Computed values

| formula | symmetry | theory | result |
|---|---|---|---|
| CH8AsN3O4 | P21/c, monoclinic | r²SCAN+rVV10 | electron mass 5° off the ab-plane normal 0.63 m_e; m_e* perpendicular to that axis 0.71 m_e |
| CaMgS2 | P4/mmm, tetragonal | DFT-r2SCAN | effective mass of electrons in the (001) plane 0.40 m_e; electron effective mass along the c axis 0.32 m_e |
| C7H13IO5 | C2, monoclinic | r²SCAN+rVV10 | electron m* (∥ b) 7.7 m_e; a-axis electron effective mass 25 m_e |
| AgGaS2 (AGS) | Pmn21, orthorhombic | DFT-r2SCAN | a-axis electron effective mass 0.11 m_e; electron effective mass along the c axis 0.18 m_e; electron m* (∥ b) 0.20 m_e |
| Y3TaO7 | Cmcm | DFT-r2SCAN | electron effective mass along the c axis 1.1 m_e; electron m* (∥ b) 2.5 m_e; a-axis electron effective mass 4.5 m_e |
| LaZr2F11 | Ibam, orthorhombic | DFT-r2SCAN | a-axis electron effective mass 2.1 m_e; electron m* (∥ b) 2.4 m_e |
| CuCdZnF6 | P-31c, trigonal | DFT-r2SCAN | effective mass of electrons in the (001) plane 17 m_e |
| RaMg(CO3)2 | R-3m | DFT-r2SCAN | effective mass of electrons in the (001) plane 0.90 m_e; electron effective mass along the c axis 1.1 m_e |
| Rb2SiOS2 | C2/m, monoclinic | r²SCAN+rVV10 | electron effective mass at 7° from the a axis 0.34 m_e; electron mass 7° off the ab-plane normal 0.39 m_e; electron m* (∥ b) 0.49 m_e |
| FeRhI6 | P-31m, trigonal | r²SCAN+U+rVV10 | effective mass of electrons in the (001) plane 3.6 m_e; electron effective mass along the c axis 2.6 m_e |
| NaYCoWO6 | P21, monoclinic | r²SCAN+U | electron m* (∥ b) 4.5 m_e; electron effective mass at 4° from the a axis 12 m_e |
| CaPdNpO6 | P-31c | DFT-r2SCAN | effective mass of electrons in the (001) plane 4.2 m_e; electron effective mass along the c axis 13 m_e |
| Cs2HgPtCl6 | I4/mmm, tetragonal | r²SCAN+rVV10 | effective mass of electrons in the (001) plane 1.1 m_e; electron effective mass along the c axis 0.21 m_e |
| SrAg2ScF8 | P-1 | DFT-r2SCAN | electron effective mass at 3° from the c axis 1.1 m_e; electron effective mass at 3° from the a axis 22 m_e |
| NaBeB3O6 | Pna21, orthorhombic | DFT-r2SCAN | electron effective mass along the c axis 0.54 m_e; a-axis electron effective mass 0.58 m_e; electron m* (∥ b) 0.73 m_e |
| AgMnPdO4 | Imma, orthorhombic | r²SCAN+U | a-axis electron effective mass 0.48 m_e; electron effective mass along the c axis 0.62 m_e; electron m* (∥ b) 1.1 m_e |
| YAuSnTe3 | P21/m | r²SCAN+rVV10 | electron effective mass at 7° from the a axis 0.65 m_e; m_e* perpendicular to that axis 0.44 m_e |
| RbFe3(SeO4)2(OH)6 | R-3m, rhombohedral | r²SCAN+U | effective mass of electrons in the (001) plane 4.8 m_e |
| DyHoO2Te | P21/m, monoclinic | DFT-r2SCAN | effective mass of electrons at an angle of 12° to [10−1] 0.42 m_e; electron m* (∥ b) 0.85 m_e; effective mass of electrons at an angle of 20° to [101] 0.95 m_e |
| RbCdMoF6 | Imma | r²SCAN+U | a-axis electron effective mass 0.57 m_e; electron effective mass along the c axis 0.61 m_e; electron m* (∥ b) 0.71 m_e |
| SrInBr2Cl | P21/m, monoclinic | r²SCAN+rVV10 | a-axis electron effective mass 0.50 m_e; electron m* (∥ b) 1.9 m_e; m_e* (⊥ ab) 16 m_e |
| BaNbSbO6 | P-31c | DFT-r2SCAN | effective mass of electrons in the (001) plane 0.63 m_e |
| Fr2MnTe2 | Ibam, orthorhombic | r²SCAN+rVV10 | a-axis electron effective mass 0.31 m_e; electron m* (∥ b) 0.32 m_e; electron effective mass along the c axis 0.32 m_e |
| monoclinic hafnium(IV) fluoride | - | DFT-r2SCAN | electron m* (∥ b) 1.1 m_e; electron effective mass at 17° from the c axis 1.2 m_e; electron effective mass m* along a direction tilted 17° from the reciprocal axis a* 1.5 m_e |